Computed values

Crystal & Symmetry & Case & Functional & Remark & net spin magnetic moment per cell [μB] & Largest local spin magnetic moment μ$_{spin}$ [μB] \\
\hline
ilmenite NiTiO3 & R-3 & neutral Ni vacancy, 40-atom cell & DFT-PBE & not the ground state & 12 & 1.411 \\